First-principles data

- In4Ga2Se5S (P3m1, no. 156), neutral Ga-on-In antisite defect (site 1 of 4), 36-atom cell, from the pure elements: LDA (remark: doubtful: it includes the strain energy of another functional's geometry) formation energy E_f -0.1 eV